Simulation summary

r²SCAN run on CaZn2As2 (P-3m1), -3% (0001) biaxial strain finished: electron effective mass = 0.31 mₑ
TASK run on Hf2H4SeS3 (Cm) (remark: doubtful) finished: electron effective mass = 0.67 mₑ
TPSS run on Mg2AgAlSe4 (I-42m) finished: electron effective mass = 0.18 mₑ
BEEF-vdW run on Ga3BP4 (R3m) finished: electron effective mass = 0.23 mₑ
LAK run on CsMg4P2As (P4/mmm) finished: electron effective mass = 0.37 mₑ
HSE run on ordered Hg0.8Cd0.2S (I-4m2) finished: electron effective mass = 0.07 mₑ
HSEsol run on lithium thiogallate (I-42d) finished: electron effective mass = 0.33 mₑ
MGGAC run on In7As3Sb4 (R3m) (remark: doubtful: the gap is so narrow that the bands may be inverted) finished: electron effective mass = 0.05 mₑ